Calculated properties

DFT-r2SCAN gives hexagonal K3Si(NO3)F6 (P63/mmc, hexagonal) a VB1–VB2 splitting of 0.00 eV.

DFT-r2SCAN predicts that triclinic BaCu2GeSeS3 (P1, triclinic) has a VB1–VB2 splitting of 1.21 eV.

DFT-r2SCAN gives Ca2TeO5 (P21/c) a VB1–VB2 splitting of 0.00 eV.

r²SCAN+rVV10 gives triclinic C10H15Br2N3Zn (P-1, triclinic) a VB1–VB2 splitting of 0.01 eV.

DFT-r2SCAN predicts that cubic cadmium thorium fluoride (CdThF6) (Fm-3m, cubic) has a VB1–VB2 splitting of 0.00 eV.

r²SCAN+rVV10 gives trigonal rubidium lead scandium bromide (RbPbScBr6) (P-31c, trigonal) a VB1–VB2 splitting of 0.00 eV.

DFT-r2SCAN gives cubic calcium silver phosphide (CaAgP) (F-43m, cubic) a VB1–VB2 splitting of 0.00 eV.

r²SCAN+rVV10 predicts that monoclinic thallium lead bromide (TlPb3Br7) (C2/m, monoclinic) has a VB1–VB2 splitting of 0.18 eV.